Computed values

Calculations on RbBaSr3MgSbTe4 (#129) with r²SCAN yield a theoretical density of 4.47 g cm⁻³, an energy relative to the most stable decomposition products of 31 meV/atom and a cohesive energy (E_coh) of 3.62 eV/atom.
With r2SCAN+rVV10, we obtain for NaAlSn5 (P1) a theoretical density of 4.84 g cm⁻³, an energy relative to the most stable decomposition products of 18 meV/atom and a cohesive energy (E_coh) of 3.24 eV/atom.
With r²SCAN, we obtain for Ti3Nb2CN4 (#12) a theoretical density of 6.51 g cm⁻³, a cohesive energy (E_coh) of 6.87 eV/atom and an electronic density of states at the Fermi level N(EF) of 0.399 per eV per atom.
Calculations on Cu2NiO3 (#59) with r2SCAN+U yield a theoretical density of 6.61 g cm⁻³ and an energy relative to the most stable decomposition products of 32 meV/atom.
Calculations on CoTaN2 (#166) with r²SCAN yield a theoretical density of 11.12 g cm⁻³, an energy relative to the most stable decomposition products of 228 meV/atom and a cohesive energy (E_coh) of 6.19 eV/atom.
Calculations on Sb6Te13 (P-3m1) with r2SCAN+rVV10 yield a theoretical density of 6.28 g cm⁻³, an energy relative to the most stable decomposition products of 36 meV/atom, a cohesive energy (E_coh) of 2.64 eV/atom and an electronic density of states at the Fermi level N(EF) of 0.21 per eV per atom.
Calculations on BaSi2PN5 (P212121) with r2SCAN+rVV10 yield a theoretical density of 4.48 g cm⁻³, an energy relative to the most stable decomposition products of 17 meV/atom and a cohesive energy (E_coh) of 5.66 eV/atom.
With r²SCAN, we obtain for Bi3V3O11 (#148) a theoretical density of 7.82 g cm⁻³, an energy relative to the most stable decomposition products of 61 meV/atom and a cohesive energy (E_coh) of 5.11 eV/atom.
With r²SCAN, we obtain for Ti2GeSi3 (#20) a theoretical density of 4.84 g cm⁻³, an energy relative to the most stable decomposition products of 65 meV/atom, a cohesive energy (E_coh) of 5.02 eV/atom and an electronic density of states at the Fermi level N(EF) of 0.36 per eV per atom.
Calculations on PtTe (#186) with r2SCAN+D4 yield a theoretical density of 11.20 g cm⁻³, an energy relative to the most stable decomposition products of 29 meV/atom and an electronic density of states at the Fermi level N(EF) of 0.46 per eV per atom.
Calculations on VBO4 (#82) with r²SCAN yield a theoretical density of 2.48 g cm⁻³, an energy relative to the most stable decomposition products of 17 meV/atom and a cohesive energy (E_coh) of 6.19 eV/atom.
With r2SCAN+rVV10, we obtain for CsTl3Sn4S6 (#4) a theoretical density of 5.75 g cm⁻³, an energy relative to the most stable decomposition products of 12 meV/atom and a cohesive energy (E_coh) of 3.47 eV/atom.
With r²SCAN, we obtain for CsNb3Se3 (#11) a theoretical density of 5.51 g cm⁻³, an energy relative to the most stable decomposition products of 11 meV/atom, a cohesive energy (E_coh) of 4.91 eV/atom and an electronic density of states at the Fermi level N(EF) of 0.48 per eV per atom.
With r²SCAN, we obtain for BeGeP2 (#33) a theoretical density of 3.40 g cm⁻³, an energy relative to the most stable decomposition products of 13 meV/atom and a cohesive energy (E_coh) of 3.94 eV/atom.
Calculations on Si20C3 (Pm-3n) with r²SCAN yield a theoretical density of 2.26 g cm⁻³, an energy relative to the most stable decomposition products of 315 meV/atom and a cohesive energy (E_coh) of 4.82 eV/atom.
Calculations on CsGeCl3 (#36) with r2SCAN+rVV10 yield a theoretical density of 3.37 g cm⁻³, an energy relative to the most stable decomposition products of -15 meV/atom and a cohesive energy (E_coh) of 3.35 eV/atom. In experiments on CsGeCl3 (hexagonal), the density is 3.15 g/cm³ (298 K).
Calculations on BaAu12 (Fm-3c) with r²SCAN yield a theoretical density of 15.26 g cm⁻³, an energy relative to the most stable decomposition products of 18 meV/atom, a cohesive energy (E_coh) of 3.53 eV/atom and an electronic density of states at the Fermi level N(EF) of 0.32 per eV per atom.
With r²SCAN, we obtain for Nb4Tc4H (#123) a theoretical density of 9.72 g cm⁻³, an energy relative to the most stable decomposition products of 59 meV/atom, a cohesive energy (E_coh) of 6.22 eV/atom and an electronic density of states at the Fermi level N(EF) of 0.46 per eV per atom.
With r²SCAN, we obtain for HfPd8 (#139) a theoretical density of 12.40 g cm⁻³, an energy relative to the most stable decomposition products of -18 meV/atom, a cohesive energy (E_coh) of 4.81 eV/atom and an electronic density of states at the Fermi level N(EF) of 0.84 per eV per atom.
Calculations on Ba2ScPaO6 (C2/m) with LDA yield a theoretical density of 7.23 g cm⁻³ and an energy relative to the most stable decomposition products of -60 meV/atom.
With r²SCAN, we obtain for ScZr5Ni3 (Fmmm) a theoretical density of 6.83 g cm⁻³, an energy relative to the most stable decomposition products of 36 meV/atom, a cohesive energy (E_coh) of 5.43 eV/atom and an electronic density of states at the Fermi level N(EF) of 1.02 per eV per atom.
With HSE06, we obtain for NaLuMg6S8 (#71) a theoretical density of 3.39 g cm⁻³ and an energy relative to the most stable decomposition products of 40 meV/atom.
With r²SCAN, we obtain for YSc3V2B12 (#191) a theoretical density of 4.43 g cm⁻³, an energy relative to the most stable decomposition products of 37 meV/atom, a cohesive energy (E_coh) of 6.34 eV/atom and an electronic density of states at the Fermi level N(EF) of 0.25 per eV per atom.
With r2SCAN+rVV10, we obtain for LuYAsTe (R3m) a theoretical density of 7.54 g cm⁻³, an energy relative to the most stable decomposition products of 20 meV/atom, a cohesive energy (E_coh) of 5.31 eV/atom and an electronic density of states at the Fermi level N(EF) of 0.36 per eV per atom.